DFT results

[HSE06 hybrid DFT] KNaThCl6 in No. 163: calculated least direct gap = 6.76 eV, calculated band gap with spin-orbit coupling = 6.70 eV, calculated least direct gap with spin-orbit coupling = 6.70 eV
[r2SCAN meta-GGA] Rh2TiGe in No. 139: shear modulus = 78.6 GPa, Young's modulus = 211 GPa, Poisson ratio = 0.34, density = 9.62 g/cm³, hydrostatic bulk modulus = 222 GPa, universal anisotropy index = 1.2